Relaxed structures from a DFT study of these cases:
- HfCl4 adsorbed on a full inhibitor layer of butyltrihydroxysilane (bound by Si(nBu)(OH)3 → SiC4H11O3* + ½ H2; 5.1 per nm²) on bare Ru(0001)
- the reaction HfCl4 → HfCl3* + Cl* at a full inhibitor layer of butyltrihydroxysilane (bound by Si(nBu)(OH)3 → SiC4H11O3* + ½ H2; 5.1 per nm²) on bare Ru(0001)
- the reaction [C4H11O3Si]H* + HfCl4 → [C4H11O3Si]HfCl3* + HCl at a full inhibitor layer of butyltrihydroxysilane (bound by Si(nBu)(OH)3 → SiC4H11O3* + ½ H2; 5.1 per nm²) on bare Ru(0001)
- HfCl4 adsorbed on a full inhibitor layer of butyltrihydroxysilane (bound by Si(nBu)(OH)3 → SiC4H11O3* + ½ H2; 5.1 per nm²), less one molecule per cell, on bare Ru(0001)
- the reaction HfCl4 → HfCl3* + Cl* at a full inhibitor layer of butyltrihydroxysilane (bound by Si(nBu)(OH)3 → SiC4H11O3* + ½ H2; 5.1 per nm²), less one molecule per cell, on bare Ru(0001)
- the reaction HfCl4 → HfCl4* (between the inhibitors) at a full inhibitor layer of butyltrihydroxysilane (bound by Si(nBu)(OH)3 → SiC4H11O3* + ½ H2; 5.1 per nm²), less one molecule per cell, on bare Ru(0001)
- the reaction [C4H11O3Si]* + HfCl4 → Cl* + [C4H11O3Si]HfCl3* at a full inhibitor layer of butyltrihydroxysilane (bound by Si(nBu)(OH)3 → SiC4H11O3* + ½ H2; 5.1 per nm²), less one molecule per cell, on bare Ru(0001)

They can include metastable forms and reference structures, such as a clean host or a free molecule. Learned potentials proposed many of the starting structures, and made any amorphous part.

A slab (C32H88O24Ru100Si8), relaxed in r2SCAN+rVV10 with the first 50 atoms held:
252
Lattice="13.485 0 0 -6.7425 11.6784 0 0 0 30" pbc="T T F"
Ru 0 1.557 6
Ru 2.697 1.557 6
Ru 5.394 1.557 6
Ru 8.091 1.557 6
Ru 10.788 1.557 6
Ru -1.349 3.893 6
Ru 1.348 3.893 6
Ru 4.045 3.893 6
Ru 6.742 3.893 6
Ru 9.439 3.893 6
Ru -2.697 6.229 6
Ru 0 6.229 6
Ru 2.697 6.229 6
Ru 5.394 6.229 6
Ru 8.091 6.229 6
Ru -4.046 8.564 6
Ru -1.349 8.564 6
Ru 1.348 8.564 6
Ru 4.045 8.564 6
Ru 6.742 8.564 6
Ru -5.394 10.9 6
Ru -2.697 10.9 6
Ru 0 10.9 6
Ru 2.697 10.9 6
Ru 5.394 10.9 6
Ru 1.348 0.779 8.126
Ru 4.045 0.779 8.126
Ru 6.742 0.779 8.126
Ru 9.439 0.779 8.126
Ru 12.136 0.779 8.126
Ru 0 3.114 8.126
Ru 2.697 3.114 8.126
Ru 5.394 3.114 8.126
Ru 8.091 3.114 8.126
Ru 10.788 3.114 8.126
Ru -1.349 5.45 8.126
Ru 1.348 5.45 8.126
Ru 4.045 5.45 8.126
Ru 6.742 5.45 8.126
Ru 9.439 5.45 8.126
Ru -2.697 7.786 8.126
Ru 0 7.786 8.126
Ru 2.697 7.786 8.126
Ru 5.394 7.786 8.126
Ru 8.091 7.786 8.126
Ru -4.046 10.121 8.126
Ru -1.349 10.121 8.126
Ru 1.348 10.121 8.126
Ru 4.045 10.121 8.126
Ru 6.742 10.121 8.126
Ru 2.695 1.546 10.246
Ru 10.791 1.558 10.249
Ru 4.035 3.895 10.238
Ru 5.398 6.228 10.229
Ru 0 1.559 10.267
Ru 5.391 1.55 10.255
Ru 8.087 1.56 10.26
Ru -1.344 3.897 10.266
Ru 1.344 3.881 10.259
Ru 6.744 3.893 10.255
Ru 9.442 3.895 10.263
Ru -2.695 6.223 10.257
Ru 0 6.225 10.266
Ru 2.695 6.233 10.25
Ru 8.086 6.231 10.259
Ru -4.046 8.568 10.263
Ru -1.335 8.566 10.267
Ru 1.352 8.56 10.265
Ru 4.048 8.569 10.255
Ru 6.748 8.57 10.255
Ru -5.388 10.909 10.278
Ru -2.69 10.896 10.268
Ru 0.002 10.903 10.261
Ru 2.702 10.897 10.255
Ru 5.398 10.9 10.252
Ru 4.028 5.433 12.239
Ru 1.336 0.809 12.332
Ru 4.05 0.78 12.304
Ru 6.734 0.791 12.3
Ru 9.441 0.785 12.282
Ru 12.145 0.775 12.261
Ru -0.011 3.11 12.326
Ru 2.705 3.129 12.253
Ru 5.348 3.128 12.264
Ru 8.097 3.121 12.292
Ru 10.796 3.095 12.293
Ru 1.388 5.414 12.293
Ru 6.703 5.429 12.296
Ru -1.358 5.458 12.304
Ru 9.423 5.465 12.299
Ru -2.682 7.781 12.272
Ru 0.031 7.764 12.315
Ru 2.723 7.773 12.295
Ru 5.395 7.759 12.278
Ru 8.077 7.793 12.292
Ru -4.027 10.122 12.312
Ru -1.316 10.12 12.314
Ru 1.361 10.116 12.284
Ru 4.054 10.137 12.299
Ru 6.742 10.141 12.305
O 4.031 0.845 14.425
O 10.78 3.021 14.435
O 5.137 3.214 14.43
O 6.537 5.22 14.4
O -2.613 7.741 14.415
O 2.911 7.68 14.388
O 8.04 7.896 14.427
O -1.175 10.06 14.41
O 1.382 10.164 14.447
O 4.065 10.257 14.387
O 9.384 0.786 14.504
O 6.657 1.002 14.542
O 1.614 1.165 14.487
O -1.459 5.544 14.453
O 5.369 7.689 14.461
O -3.88 9.892 14.549
O 6.581 10.036 14.489
H 2.654 1.036 14.554
H 9.305 3.128 14.599
O 8.283 3.235 14.562
O -0.163 3.315 14.624
H 5.7 4.088 14.57
H 2.561 4.886 14.567
O 9.207 5.633 14.558
H 8.965 6.607 14.621
H -2.213 6.84 14.646
H 4.364 7.801 14.637
H -4.525 9.096 14.55
H 5.638 10.371 14.612
H 10.097 1.426 14.724
H 7.455 1.54 14.719
O 1.686 5.296 14.71
H -0.398 6.651 14.677
O 0.245 7.428 14.652
H 0.398 10.227 14.675
H 0.593 3.926 14.76
Si 2.748 10.878 15.044
H 12.347 1.416 15.138
Si 5.225 1.69 15.068
Si -1.618 4.051 15.063
Si 7.902 4.766 15.096
Si 6.672 8.473 15.068
Si -2.395 9.26 15.051
Si 1.739 6.939 15.162
O 12.731 0.76 15.734
Si 0.867 0.959 15.943
H -4.798 10.757 15.9
O -5.215 11.294 16.6
C 5.176 1.878 16.919
C -1.965 4.15 16.891
H 5.594 4.369 16.87
C 7.712 4.816 16.948
C 6.858 8.543 16.913
C -2.397 9.16 16.903
C 2.783 10.815 16.888
H 9.965 2.646 16.997
H 0.728 3.218 16.964
H -2.646 5.005 17
C 2.014 7.004 16.996
H -3.848 7.541 17.014
H 4.53 2.749 17.086
H 5.928 6.042 17.103
H 7.791 9.097 17.061
H 3.285 9.871 17.116
H 5.466 10.173 17.057
C 1.227 2.277 17.209
H 2.304 2.492 17.209
H 2.745 6.21 17.206
H 2.532 7.94 17.23
H 0.716 10.224 17.17
H 6.17 2.195 17.266
H 7.029 7.552 17.338
H -1.385 9.348 17.277
H -2.997 10.005 17.255
H 3.471 11.588 17.253
H 3.707 0.374 17.38
H 11.544 2.055 17.442
H 8.084 3.875 17.372
C 6.264 5.046 17.402
H 8.363 5.595 17.36
H -2.215 7.073 17.442
C 10.881 2.919 17.539
H -1.066 4.429 17.452
C -2.948 7.881 17.541
H 0.174 6.011 17.573
C 5.741 9.29 17.641
H 7.793 0.191 17.667
H 4.849 8.649 17.688
C 1.469 10.854 17.664
C 4.654 0.739 17.789
H -1.392 11.576 17.766
C 0.806 6.838 17.919
H 0.176 7.734 17.862
H -0.24 1.456 18.585
C 0.798 1.815 18.609
H 3.941 4.449 18.779
H 1.399 0.951 18.904
C 6.064 4.862 18.9
C 10.543 3.145 19.007
C -3.278 8.102 19.014
H 2.064 9.338 19.041
C 6.108 9.749 19.05
H 6.997 10.387 18.977
H 9.841 3.982 19.09
H 4.327 6.14 19.089
H -4.064 8.864 19.083
C 1.672 10.359 19.092
C 4.42 1.175 19.232
H 9.031 1.604 19.172
H 3.752 2.045 19.227
H 6.365 3.845 19.18
C 4.624 5.114 19.318
H 8.892 6.401 19.298
H 0.311 3.763 19.355
H 6.733 5.538 19.445
H 1.781 5.65 19.411
C 1.2 6.576 19.37
H 5.301 10.383 19.436
H 11.451 3.457 19.538
H -2.401 8.538 19.507
H -0.386 9.807 19.462
H 10.654 1.071 19.614
H 2.455 10.954 19.57
H 5.363 1.529 19.668
C 9.956 1.911 19.671
C 0.909 2.9 19.669
H 1.945 3.255 19.719
H -2.913 6.089 19.719
C -3.702 6.843 19.749
H 1.874 7.368 19.711
H 7.182 7.97 19.681
H -3.848 11.376 19.663
C 0.411 10.387 19.936
H -0.676 5.682 19.988
C 6.364 8.607 20.022
C 3.818 0.081 20.104
H 5.476 7.976 20.129
H 0.045 11.409 20.057
H -2.244 10.914 20.209
C 0.004 6.477 20.304
H -0.565 7.41 20.315
H 4.47 4.951 20.387
H 9.724 2.084 20.724
H -3.931 7.046 20.797
H 0.577 9.971 20.931
H -0.582 2.09 21.017
C 0.457 2.429 21.044
H 6.63 8.978 21.014
H 3.586 0.449 21.105
H 0.311 6.261 21.33
H 1.066 1.589 21.386
H 0.53 3.224 21.789

A slab (C32H88O24Ru100Si8), relaxed in r2SCAN+rVV10 with the first 50 atoms held:
252
Lattice="13.485 0 0 -6.7425 11.6784 0 0 0 30" pbc="T T F"
Ru 0 1.557 6
Ru 2.697 1.557 6
Ru 5.394 1.557 6
Ru 8.091 1.557 6
Ru 10.788 1.557 6
Ru -1.349 3.893 6
Ru 1.348 3.893 6
Ru 4.045 3.893 6
Ru 6.742 3.893 6
Ru 9.439 3.893 6
Ru -2.697 6.229 6
Ru 0 6.229 6
Ru 2.697 6.229 6
Ru 5.394 6.229 6
Ru 8.091 6.229 6
Ru -4.046 8.564 6
Ru -1.349 8.564 6
Ru 1.348 8.564 6
Ru 4.045 8.564 6
Ru 6.742 8.564 6
Ru -5.394 10.9 6
Ru -2.697 10.9 6
Ru 0 10.9 6
Ru 2.697 10.9 6
Ru 5.394 10.9 6
Ru 1.348 0.779 8.126
Ru 4.045 0.779 8.126
Ru 6.742 0.779 8.126
Ru 9.439 0.779 8.126
Ru 12.136 0.779 8.126
Ru 0 3.114 8.126
Ru 2.697 3.114 8.126
Ru 5.394 3.114 8.126
Ru 8.091 3.114 8.126
Ru 10.788 3.114 8.126
Ru -1.349 5.45 8.126
Ru 1.348 5.45 8.126
Ru 4.045 5.45 8.126
Ru 6.742 5.45 8.126
Ru 9.439 5.45 8.126
Ru -2.697 7.786 8.126
Ru 0 7.786 8.126
Ru 2.697 7.786 8.126
Ru 5.394 7.786 8.126
Ru 8.091 7.786 8.126
Ru -4.046 10.121 8.126
Ru -1.349 10.121 8.126
Ru 1.348 10.121 8.126
Ru 4.045 10.121 8.126
Ru 6.742 10.121 8.126
Ru 2.695 1.545 10.248
Ru 10.791 1.558 10.242
Ru 4.036 3.895 10.237
Ru 2.695 6.234 10.249
Ru 5.398 6.229 10.229
Ru 5.398 10.902 10.249
Ru 5.39 1.549 10.255
Ru 0 1.557 10.263
Ru 8.087 1.56 10.26
Ru -1.343 3.897 10.265
Ru 1.345 3.88 10.258
Ru 6.744 3.892 10.254
Ru 9.441 3.896 10.262
Ru -2.695 6.222 10.259
Ru 0 6.224 10.265
Ru 8.086 6.231 10.259
Ru -4.046 8.568 10.263
Ru -1.335 8.566 10.267
Ru 1.352 8.56 10.265
Ru 4.048 8.569 10.254
Ru 6.748 8.57 10.255
Ru -5.388 10.909 10.282
Ru -2.691 10.896 10.268
Ru 0.002 10.902 10.261
Ru 2.702 10.898 10.254
Ru 4.028 5.433 12.238
Ru 1.328 0.808 12.342
Ru 4.049 0.778 12.306
Ru 6.735 0.79 12.3
Ru 9.446 0.785 12.284
Ru 12.143 0.779 12.252
Ru -0.011 3.104 12.327
Ru 2.705 3.128 12.253
Ru 5.348 3.126 12.263
Ru 8.098 3.122 12.293
Ru 10.796 3.094 12.289
Ru 1.389 5.414 12.292
Ru 6.703 5.429 12.294
Ru -1.358 5.453 12.306
Ru 9.422 5.466 12.302
Ru -2.681 7.778 12.274
Ru 0.031 7.761 12.315
Ru 2.724 7.774 12.293
Ru 5.395 7.76 12.278
Ru 8.077 7.794 12.291
Ru -4.026 10.12 12.314
Ru -1.314 10.118 12.313
Ru 1.362 10.118 12.284
Ru 4.055 10.141 12.296
Ru 6.738 10.147 12.31
O 4.035 0.838 14.426
O 10.76 3.04 14.412
O 5.134 3.211 14.424
O 6.529 5.217 14.393
O -2.606 7.726 14.419
O 2.909 7.689 14.387
O 8.039 7.901 14.42
O -1.166 10.051 14.403
O 1.392 10.17 14.448
O 4.072 10.261 14.394
O 9.4 0.79 14.516
O 6.663 1.003 14.54
O 1.611 1.154 14.514
O -1.453 5.517 14.457
O 5.37 7.687 14.463
H -4.517 9.088 14.55
O -3.867 9.88 14.545
O 6.553 10.038 14.5
H 2.647 1.022 14.567
H 9.315 3.143 14.587
O 8.283 3.237 14.557
O -0.136 3.304 14.6
H 5.696 4.088 14.564
H 2.579 4.901 14.565
O 9.195 5.635 14.569
H 8.951 6.608 14.628
O 0.237 7.417 14.622
H 4.368 7.802 14.64
H 5.574 10.306 14.596
H 10.113 1.436 14.731
H 7.459 1.545 14.716
H 0.603 3.934 14.736
O 1.699 5.301 14.702
H -0.401 6.632 14.659
H -2.212 6.822 14.651
H 0.41 10.233 14.677
H 12.474 0.841 14.879
Si -2.382 9.247 15.047
Si 5.227 1.688 15.064
Si -1.596 4.009 15.058
Si 7.89 4.762 15.098
Si 1.732 6.946 15.148
Si 6.673 8.476 15.069
Si 2.755 10.882 15.055
O 12.752 0.795 15.808
H -4.721 10.752 15.892
Si 0.894 0.931 15.986
O -5.134 11.272 16.608
C 5.195 1.9 16.912
H 9.831 2.79 16.918
C -1.921 4.094 16.892
H 5.531 4.438 16.856
C 7.664 4.804 16.949
C 6.91 8.515 16.905
C -2.375 9.175 16.898
C 2.786 10.799 16.901
H 0.832 3.187 17.036
H -2.472 5.031 17.045
C 1.951 7.022 16.987
H -3.88 7.605 17.022
H 7.83 9.101 17.013
H 4.547 2.772 17.069
H 5.923 6.1 17.074
H 3.346 9.888 17.131
H 0.759 10.07 17.138
H 6.193 2.23 17.236
H 2.701 6.256 17.228
H 2.418 7.977 17.249
H -2.932 10.057 17.229
C 1.224 2.202 17.303
H 7.154 7.52 17.283
H -1.353 9.326 17.262
H 5.583 10.151 17.348
H 3.413 11.615 17.281
H 11.315 2.005 17.387
H 2.308 2.316 17.425
H 7.979 3.842 17.369
C 6.221 5.097 17.386
H 8.349 5.54 17.386
H 0.103 5.976 17.424
H 3.716 0.439 17.474
C 10.756 2.939 17.49
H -0.992 4.207 17.459
H -2.282 7.106 17.53
H 7.709 0.062 17.62
C -2.99 7.942 17.567
C 1.451 10.756 17.645
C 4.692 0.788 17.826
C 0.698 6.8 17.835
H 0.055 7.685 17.771
H 4.931 8.573 17.783
C 5.849 9.177 17.776
H -1.381 11.603 17.786
H -0.466 1.569 18.505
C 0.613 1.724 18.629
H 3.861 4.651 18.761
H 1.024 0.741 18.882
C 6.006 4.936 18.885
H 8.726 1.81 19.025
C 10.4 3.187 18.95
H 9.807 4.105 19.022
C -3.369 8.238 19.015
H -4.089 9.064 19.019
H 4.345 6.315 19.089
H 2.11 9.308 19.068
C 1.637 10.296 19.087
H 6.25 3.906 19.173
C 6.333 9.386 19.207
H 7.25 9.985 19.169
C 4.55 1.26 19.271
H 3.994 2.205 19.277
C 4.582 5.269 19.305
H 1.617 5.587 19.345
C 1.005 6.495 19.297
H 8.634 6.684 19.272
H 6.712 5.576 19.427
H -0.396 9.61 19.39
H 11.321 3.377 19.515
H -2.484 8.615 19.541
H 10.253 1.125 19.577
C 9.643 2.031 19.581
H 0.387 3.646 19.555
H 6.614 8.417 19.639
H 2.352 10.956 19.585
H 5.541 1.5 19.677
H -0.895 5.542 19.721
H 1.624 7.297 19.714
H 5.024 11.043 19.665
H 2.845 0.029 19.777
C 0.832 2.675 19.798
H -3.231 6.219 19.793
C -3.943 7.046 19.761
H 1.907 2.856 19.922
C 0.348 10.238 19.887
H -0.084 11.234 19.998
C -0.251 6.321 20.138
C 5.304 10.075 20.089
C 3.842 0.252 20.166
H -0.834 7.244 20.167
H 4.393 9.477 20.176
H -2.355 10.987 20.215
H 4.419 5.104 20.372
H 9.362 2.24 20.616
H -4.204 7.303 20.79
H 0.511 9.831 20.887
H -0.831 1.962 20.993
C 0.243 2.144 21.097
H 5.687 10.253 21.096
H 3.729 0.628 21.185
H -0.015 6.042 21.166
H 0.709 1.196 21.375
H 0.385 2.843 21.923

A slab (C32Cl4H88HfO24Ru100Si8), relaxed in r2SCAN+rVV10 with the first 50 atoms held:
257
Lattice="13.485 0 0 -6.7425 11.6784 0 0 0 32.5" pbc="T T F"
Ru 0 1.557 6
Ru 2.697 1.557 6
Ru 5.394 1.557 6
Ru 8.091 1.557 6
Ru 10.788 1.557 6
Ru -1.349 3.893 6
Ru 1.348 3.893 6
Ru 4.045 3.893 6
Ru 6.742 3.893 6
Ru 9.439 3.893 6
Ru -2.697 6.229 6
Ru 0 6.229 6
Ru 2.697 6.229 6
Ru 5.394 6.229 6
Ru 8.091 6.229 6
Ru -4.046 8.564 6
Ru -1.349 8.564 6
Ru 1.348 8.564 6
Ru 4.045 8.564 6
Ru 6.742 8.564 6
Ru -5.394 10.9 6
Ru -2.697 10.9 6
Ru 0 10.9 6
Ru 2.697 10.9 6
Ru 5.394 10.9 6
Ru 1.348 0.779 8.126
Ru 4.045 0.779 8.126
Ru 6.742 0.779 8.126
Ru 9.439 0.779 8.126
Ru 12.136 0.779 8.126
Ru 0 3.114 8.126
Ru 2.697 3.114 8.126
Ru 5.394 3.114 8.126
Ru 8.091 3.114 8.126
Ru 10.788 3.114 8.126
Ru -1.349 5.45 8.126
Ru 1.348 5.45 8.126
Ru 4.045 5.45 8.126
Ru 6.742 5.45 8.126
Ru 9.439 5.45 8.126
Ru -2.697 7.786 8.126
Ru 0 7.786 8.126
Ru 2.697 7.786 8.126
Ru 5.394 7.786 8.126
Ru 8.091 7.786 8.126
Ru -4.046 10.121 8.126
Ru -1.349 10.121 8.126
Ru 1.348 10.121 8.126
Ru 4.045 10.121 8.126
Ru 6.742 10.121 8.126
Ru 2.701 1.54 10.236
Ru 5.396 1.557 10.248
Ru 8.096 1.565 10.239
Ru 10.792 1.564 10.244
Ru 1.338 3.881 10.234
Ru 4.062 3.889 10.231
Ru 0.012 10.886 10.25
Ru 5.394 10.905 10.239
Ru -0.004 1.559 10.253
Ru -1.35 3.895 10.266
Ru 6.731 3.905 10.258
Ru 9.445 3.907 10.262
Ru -2.708 6.224 10.266
Ru -0.009 6.226 10.262
Ru 2.7 6.24 10.251
Ru 5.391 6.245 10.273
Ru 8.077 6.237 10.287
Ru -4.056 8.562 10.269
Ru -1.338 8.559 10.266
Ru 1.363 8.555 10.28
Ru 4.043 8.558 10.286
Ru 6.741 8.564 10.269
Ru -5.387 10.908 10.259
Ru -2.684 10.889 10.254
Ru 2.7 10.897 10.251
Ru 6.76 0.77 12.248
Ru 12.144 0.788 12.247
Ru 2.717 3.101 12.217
Ru 1.356 5.416 12.249
Ru 1.348 0.823 12.303
Ru 4.065 0.756 12.275
Ru 9.453 0.789 12.269
Ru -0.027 3.115 12.322
Ru 5.396 3.1 12.308
Ru 8.085 3.144 12.257
Ru 10.793 3.099 12.307
Ru 4.022 5.438 12.285
Ru 6.685 5.445 12.326
Ru -1.382 5.451 12.298
Ru 9.4 5.475 12.331
Ru 0.033 7.748 12.31
Ru -2.695 7.783 12.282
Ru 8.07 7.814 12.34
Ru -4.017 10.13 12.293
Ru -1.301 10.106 12.304
Ru 1.374 10.109 12.295
Ru 4.055 10.151 12.282
Ru 6.749 10.174 12.27
Ru 2.709 7.745 12.367
Ru 5.386 7.81 12.356
Cl 2.796 4.511 14.187
O 4.055 0.662 14.362
O 6.818 0.844 14.393
O 1.715 1.367 14.415
O 8.157 3.288 14.379
O -1.57 5.543 14.422
O -2.637 7.771 14.425
O -1.133 10.04 14.413
O 6.8 10.234 14.357
O 9.497 0.79 14.474
H 2.725 1.116 14.467
H 7.459 1.577 14.536
O 10.752 3.024 14.483
H 9.15 3.202 14.516
O 6.341 5.265 14.477
O 0.189 7.349 14.47
O 8.077 8.099 14.535
H -4.537 9.118 14.521
O -3.845 9.948 14.465
O 1.412 10.17 14.528
O 3.991 10.207 14.467
O 5.395 2.862 14.562
O -0.179 3.383 14.648
H -0.441 6.565 14.559
O 5.431 8.072 14.595
H 10.128 1.527 14.712
O 8.991 5.637 14.724
H -2.265 6.863 14.667
O 2.814 7.369 14.701
H 4.276 9.293 14.715
H 0.406 10.228 14.685
H 8.792 6.612 14.797
H 6.356 11.013 14.754
H 0.564 3.952 14.917
Si -2.412 9.299 15.039
Si 5.343 1.281 15.065
H 12.497 1.483 15.082
Si -1.663 4.078 15.105
H 4.967 3.496 15.179
Si 7.698 4.719 15.247
Si 2.7 10.967 15.16
Hf 4.649 6.345 15.266
Si 6.782 8.795 15.261
O 12.915 0.798 15.625
Si 1.43 7.25 15.581
H -4.575 10.939 15.741
Si 1.042 1.133 15.904
O 1.161 5.716 16.167
H 0.336 9.183 16.498
O -4.947 11.488 16.464
Cl 6.845 6.695 16.745
H 6.118 10.586 16.736
H -0.92 11.436 16.72
C 5.626 0.834 16.836
H 8.609 3.111 16.753
H 6.877 3.168 16.817
H 1.806 5.4 16.812
C 7.766 3.803 16.889
C -1.873 4.263 16.94
Cl 4.414 4.36 16.869
C 0.999 8.441 16.949
C -2.487 9.313 16.892
C 6.361 9.542 16.932
H 10.659 0.061 17.016
H 2.371 2.808 16.974
H 0.702 3.314 17.016
C 3.067 11.041 16.965
H 6.607 1.246 17.097
H -2.725 4.947 17.06
H 5.404 9.053 17.137
C 1.351 2.449 17.165
H -4.211 8.034 17.248
H 3.527 10.064 17.167
H -2.994 10.244 17.169
H -1.002 4.825 17.305
H 1.882 8.971 17.283
H -1.475 9.412 17.287
H -2.679 7.204 17.364
Cl 3.845 7.339 17.408
H 12.123 2.248 17.59
H 10.411 2.578 17.585
C -3.182 8.149 17.605
H 3.679 0.645 17.756
C 11.386 3.024 17.815
H -0.562 7.229 17.856
H 1.095 10.912 17.893
C 4.671 1.028 18.008
H 8.649 0.758 18.148
H -5.367 9.984 18.109
C 2.074 11.356 18.087
H 4.55 2.094 18.22
C 0.281 7.853 18.175
C 7.154 9.493 18.234
C 7.822 4.374 18.299
H 8.71 5.004 18.417
H 6.962 5.018 18.481
H 7.339 8.461 18.535
C 1.252 2.001 18.629
H 1.556 6.187 18.732
H -0.165 8.694 18.722
H 1.838 1.092 18.792
H 0.218 1.734 18.869
H -1.453 10.928 19.045
H 6.123 11.21 19.01
C -3.181 8.355 19.118
H 8.642 2.588 19.181
H 6.895 2.694 19.241
C 1.105 7.07 19.19
C 5.207 0.323 19.251
C 11.451 3.372 19.3
H 1.223 4.034 19.323
H -3.719 9.281 19.347
H 2.786 9.754 19.311
C 6.377 10.195 19.344
H 6.227 0.67 19.436
H 2.79 3.269 19.432
C 7.814 3.28 19.358
C 2.608 10.83 19.418
H -1.055 3.82 19.505
H 10.714 4.155 19.508
H 1.946 7.679 19.534
H -2.151 8.514 19.453
H 5.423 9.677 19.492
C 1.72 3.092 19.588
H 8.664 7.013 19.601
H 3.591 11.272 19.601
H -3.222 6.28 19.719
C -3.786 7.199 19.897
H 11.957 1.406 20.082
H 10.234 1.762 20.099
H -0.61 6.056 20.053
C 11.223 2.199 20.241
H 3.348 0.163 20.349
C 0.248 6.652 20.378
C 4.362 0.542 20.493
H 0.732 10.574 20.477
H -5.405 10.81 20.534
C 1.692 11.081 20.605
H 8.228 0.469 20.734
H 4.286 1.606 20.734
C 7.141 10.264 20.657
C 7.895 3.828 20.775
H 8.816 4.397 20.926
H -0.145 7.526 20.905
C 1.439 2.766 21.048
H 7.058 4.501 20.979
H -3.773 7.391 20.972
H 7.388 9.263 21.02
H 0.816 6.057 21.095
H 0.365 2.707 21.235
H 1.873 1.804 21.328
H 11.295 2.511 21.285
H 4.785 0.031 21.361
H 6.565 10.77 21.436
H 7.871 3.029 21.519
H 2.141 10.716 21.531
H 1.853 3.524 21.715
